Computed values

We ran r2SCAN ΔSCF on a fluorine substitutional on oxygen complexed with a missing oxygen atom in hafnon (HfSiO₄) (charge -1, atom: Hf with 6 O at 2.09 to 2.31 Å and 1 F at 2.21 Å, 2.2 Å from the defect) (remark: such values missed their lab check, which had only other elements; the frozen core may make Hf's shifts 10 to 20% too large) and found that its Hf 4f core-level binding energy shift from the defect-free crystal is -1.04 eV, its initial-state component of the hafnium 4f XPS chemical shift, referenced to the defect-free host is -0.43 eV and its core-hole screening component of the hafnium 4f XPS chemical shift vs. the defect-free crystal is -0.61 eV.